{"compound": "rhombohedral Cd4Ta3SbO14", "space_group": "R-3m", "system": "(0001) surface plane", "method": "r²SCAN", "remark": "may be polar", "surface energy per unit area [J m⁻²]": 1.52}
{"compound": "Cd2Zn4(NH2)3F9", "space_group": "P21", "system": "(013) surface", "method": "r²SCAN", "surface energy per unit area [J m⁻²]": 0.31}